DFT results

## cubic In3Sb5O12 [I-43m, No. 217]
HSE results
theoretical electronic band gap: 3.55 eV

## tetragonal B2AsP [P-4m2, No. 115]
fully quasi-harmonic phonons in HSE06 (with r2SCAN's k-mesh correction) results
mean linear thermal expansivity at room temperature from fully quasi-harmonic HSE06 phonons: 3.3 ×10⁻⁶ K⁻¹

## monoclinic bismuth sulfate (Bi2(SO4)3) [C2/c, No. 15], (001)-oriented surface
r²SCAN results
surface energy: 0.33 J m-2

## orthorhombic CdBe2Se3 [Fdd2, No. 43]
derived from AMSET without the carriers' screening of phonons (r2SCAN's bands fitted to HSE06's, with spin-orbit coupling), and from the phonons' Boltzmann equation (r2SCAN+rVV10) results
maximum n-type thermoelectric figure of merit at 900 K (κ_L scaled from 300 K): 0.375

## rhombohedral As8Te3 [R-3m, No. 166]
r²SCAN results
bulk modulus B_0: 31 GPa

## β-Ge3N4 [P63/m]
r2SCAN+rVV10 results
V/N: 12.3 A^3/atom

## tetragonal CuHg2BS4 [I-42m, No. 121]
r2SCAN+D4 results
net spin moment: 0.00 μ_B/atom

## monoclinic ZnBeGe2N4 [Pc, No. 7], temperature: 300, grain: 20
Boltzmann equation in r2SCAN results
directionally averaged lattice thermal conductivity κ_L at room temperature from the r2SCAN phonon BTE: 43.07 W m-1 K-1
lattice thermal conductivity along the least conductive direction at room temperature (BTE, r2SCAN): 40.43 W m-1 K-1
ratio of largest to smallest principal lattice thermal conductivity at room temperature from the phonon Boltzmann equation at the r²SCAN level: 1.12
mean relative spectral width of the phonon modes at room temperature from Boltzmann transport theory at the r²SCAN level: 0.38 %
off-diagonal share of the lattice thermal conductivity at room temperature from r2SCAN Boltzmann transport: 0.35 %
mean phonon thermal conductivity κ_ph at room temperature and 20 nm grain size calculated with the r2SCAN functional: 5.65 W m-1 K-1

## monoclinic Sr2Al2SiO7 [P2_1, No. 4]
DD-RSH-CAM with spin-orbit coupling results
theoretical difference between the lowest direct and fundamental band gaps (E_dir − E_g) in DD-RSH-CAM: 0.20 eV

## rhombohedral ThHfN2 [R-3m, No. 166]
r²SCAN results
shear modulus G: 144 GPa
Young modulus: 353 GPa

## Nb4SiC2 [Cmcm]
isotropic Eliashberg theory in r2SCAN results
isotropic Eliashberg T_c: 0.6 K

## cubic ordered Ga0.25Al0.75As [P-43m, No. 215]
r²SCAN results
formation energy from the elements: -0.58 eV/atom

## tetragonal Sc2MoO6 [P4_2/mnm, No. 136]
G0W0@r2SCAN results
theoretical minimum direct gap minus fundamental gap from G0W0, excluding exciton binding: 0.00 eV

## V3Mn4Al [Pmmm], (010) surface
r2SCAN+rVV10 results
surface energy: 2.44 J m-2

## tetragonal La2Ni4AlSi3 [P-4m2, No. 115]
r²SCAN results
shear modulus G: 54 GPa
Young modulus: 141 GPa

## monoclinic GdRuO4 [C2/c, No. 15]
r²SCAN results
max. atomic moment: 6.85 Bohr magnetons
magnetization: 0.00 T
lowest energy among non-FM spin configurations, referenced to FM: -25 meV per magnetic atom

## tetragonal Zr3Al2O [P4/mbm, No. 127], (201)-oriented surface
r²SCAN results
surface energy: 1.25 J m-2

## BeTe [Fm-3m]
r²SCAN results
bulk modulus B_0: 68 GPa
experiment: BeTe (F-43m): bulk modulus 66.8 GPa

## tetragonal NaLiS [P4/nmm, No. 129]
r²SCAN results
bulk modulus B_0: 38 GPa

## HgZn3Se4 [Pmn21], (010) surface
r²SCAN results
surface energy: 0.29 J m-2

## orthorhombic ZnSnSbP [I2_12_12_1, No. 24]
r2SCAN+rVV10 results
density ρ: 5.29 g cm⁻³
cohesion energy: 2.99 eV/atom

## rhombohedral InGeSe [R-3m, No. 166], wavelength: 850, thickness: 600, diameter: 5, bias: 1.2, gap: HSE06, bands: hse06, electron mobility: 270
AMSET (on HSE06's bands) results
remark: with an input set by hand
μ_h (photodiode): 317.1 cm² V⁻¹ s⁻¹

## orthorhombic ordered MgTe0.75S0.25 [Pmm2, No. 25]
Boltzmann equation in r2SCAN+rVV10 results
off-diagonal share of the lattice thermal conductivity at room temperature from r2SCAN Boltzmann transport: 0.94 %
ratio of largest to smallest principal lattice thermal conductivity at room temperature from the phonon Boltzmann equation at the r²SCAN level: 1.37
lattice thermal conductivity along the least conductive direction at room temperature (BTE, r2SCAN): 6.97 W m-1 K-1
mean relative spectral width of the phonon modes at room temperature from Boltzmann transport theory at the r²SCAN level: 0.87 %
direction-averaged lattice thermal conductivity κ_L at room temperature from dispersion-corrected r2SCAN: 7.9 W m-1 K-1

## Ni2GeO4 [Fd-3m]
Boltzmann equation in r2SCAN+U results
average frequency-normalised phonon broadening at room temperature at the r2SCAN+U level: 0.9 %